Q: What does transition-state theory on PBEsol with r2SCAN+rVV10's prefactor give for a single Ir atom adsorbed on Au(111) at a biaxial strain of −1.5% (remark: not checked against measurements; functionals disagree on its spin)?
A: The hopping rate per path in the easiest direction at 25 °C is 9.7e+09 s⁻¹, the hopping rate per path in the easiest direction at 100 °C is 2.8e+10 s⁻¹ and the hopping rate per path in the easiest direction at 250 °C is 9.7e+10 s⁻¹.